According to DFT-r2SCAN, cubic FeIr3(211) in Pm-3m has a surface formation energy of 2.71 J/m².